Simulation summary

TiMoSi2 [Imm2, #44], (100) surface plane, 4.6 Å thick layer by DFT-LDA (remark: doubtful: it includes the strain energy of another functional's geometry) => γ_surf 2.4 J/m²
antifluorite rubidium sulfide, (111) surface plane, 13.6 Å thick layer by PBE+D4 (remark: doubtful: it includes the strain energy of another functional's geometry) => γ_surf 0.2 J/m²
Ti2CN [C2/m, #12], (010) surface plane, 6.0 Å thick layer by r²SCAN (remark: doubtful) => density of states N(E) averaged over approximately EF ± 0.2 eV 0.464 states/eV per atom
InGaPSb [R3m, #160], neutral Ga-site vacancy, biaxially strained by -0.75% in the (0001) plane (ordered-cell indices), supercell of 28 atoms, chemical potentials of the pure elements by PBE+D3(BJ) (remark: doubtful: it includes the strain energy of another functional's geometry) => formation energy 1.9 eV
zinc blende tin carbide [F-43m, #216], (110) surface plane, d_slab = 7.1 Å, hydrogen termination by HSE06@PBE => calculated bandgap 2.9 eV
NbWSSe3 [P3m1], neutral Nb-on-W antisite, 24-atom cell, from the pure elements by MS2 (remark: doubtful: it includes the strain energy of another functional's geometry) => formation energy -1.0 eV
WTaTe4 [P-6m2, #187] by rev-vdW-DF2 => length of lattice vector a 3.604 Å, cell length c 13.98 Å
Janus SnSSe [P3m1], sheet, 3 layers by PBE0@PBE (remark: doubtful) => E_vac − E_VBM 7.2 eV
cubic cobalt diselenide [Pa-3, #205], Se-site Te, 12.5% Te-doped by GGA-PBE => length of lattice vector a 5.910 Å, average distance from the dopant site to its 4 nearest neighbors 2.556 Å, relative change in mean atomic volume 3.610 %
TaSnSe4 [P2/m, #10] by optB88-vdW => cell volume per atom 26 Å³ per atom
LaFeSi [P4/nmm, #129] by GGA-PBEsol (remark: doubtful) => density of states N(E) averaged over approximately EF ± 0.4 eV 0.824 states/eV per atom
Ge2SSe [Pmn21, #31], neutral Ge-on-Se antisite, 32-atom supercell, referenced to the pure elements by MACE-MPA-0 (machine-learned potential) (remark: doubtful: it includes the strain energy of another functional's geometry) => formation energy 1.7 eV
Pb3CdTe4 [C2/m, #12], (100) surface plane, 14.6 Å thick layer by HSE06@PBE => calculated bandgap 1.1 eV
Nb2WMoS8 [Pmm2, #25], Nb-site Ga (site 1 of 2), 1 in every 8 substituted by PBE+D3(BJ) => density of states N(E) averaged over approximately EF ± 0.4 eV 0.417 states/eV per atom
LiBeAs [P4/nmm, #129], (100) surface plane, 9.4 Å thick layer by HSE06@PBE => calculated bandgap 1.7 eV
magnesium [Im-3m, #229] by GGA-PBEsol (remark: doubtful) => length of lattice vector a 3.550 Å, mean nearest-neighbour (NN) spacing 3.075 Å
zinc-blende ZnSe [F-43m], (110) surface, 11.8 Å film by r²SCAN => calculated bandgap 2.4 eV [experimental value: bulk ZnSe (zincblende, F-43m): band gap = 2.67 eV]
LaYAg2W4O16 [C2, #5] by vdW-DF-cx => enthalpy of formation -2.4 eV atom⁻¹
Al6C3N2 [R-3m, #166] by r²SCAN => calculated energy of the lowest unoccupied state relative to the highest occupied state 0.023 eV
LaSbTe [P4/nmm, #129], (100) surface plane, 4.4 Å thick layer by GGA-PBE => mean nearest-neighbour (NN) spacing 3.069 Å, vertical distance between the film's topmost and bottommost nuclei 3.778 Å, minimum interatomic distance 2.971 Å
Ruddlesden–Popper cesium tetrachlorocadmate, (100) surface plane, 13.4 Å thick layer by PET-OMat-S (machine-learned potential) => γ_surf 0.1 J/m²
zinc blende SiGe [F-43m, #216] by WC (remark: doubtful: it includes the strain energy of another functional's geometry) => enthalpy of formation 0.0 eV atom⁻¹
AlGa4P4Sb [Cm] by GGA-PBE => enthalpy of formation -0.4 eV atom⁻¹
MgCdZnTe3 [P3m1, #156], (11-20) surface plane, 9.1 Å thick layer by PBEsol+D3 => E_vac − E_VBM 5.5 eV
B2 CoFe, (110) surface plane, 9.9 Å thick layer by r²SCAN (remark: doubtful: it includes the strain energy of another functional's geometry) => γ_surf 2.7 J/m²
Cd4S3Se [R-3m], As substituting for S (site 2 of 2), 1 in 12 by GGA-PBEsol => length of lattice vector a 3.856 Å, cell length c 38.09 Å, average distance from the dopant site to its 6 nearest neighbors 2.741 Å, relative change in mean atomic volume 0.694 %
rokühnite (H4FeO2Cl2), neutral O-site vacancy, cell size N_atoms = 36 by GGA-PBE => total spin moment ms of the cell 16 μB, maximum local spin moment 3.585 μB
SbNiO3 [R3, #146], neutral Sb-site vacancy (site 1 of 2), 40-atom supercell, referenced to the pure elements by GGA-PBE => formation energy 2.1 eV
CoNiSi4 [R-3m, #166], Si-site Cu (10-fold site), 1 in every 16 substituted by GGA-PBE => length of lattice vector a 3.808 Å, cell length c 18.73 Å, average distance from the dopant site to its 10 nearest neighbors 2.550 Å, relative change in mean atomic volume 0.551 %
Ti2VC2N [I4mm, #107], (110) surface plane, 4.2 Å thick layer by revPBE => density of states N(E) averaged over approximately EF ± 0.2 eV 0.470 states/eV per atom
aluminum tantalate [C2/m, #12], (001) surface plane, 12.3 Å thick layer by HSE03 => E_vac − E_VBM 7.8 eV
Zr2TiGeO8 [Cm, #8], O-site N (site 6 of 8), 4.17% N-doped by GGA-PBEsol => total spin moment ms of the cell 0.999 μB, maximum local spin moment 0.480 μB